Simulation summary

GaAlB2N4 in P3m1 (at 4 GPa) was studied in PBE+D3(BJ), where its density of states N(E) averaged over approximately EF ± 0.2 eV equals 0.359 states/eV per atom.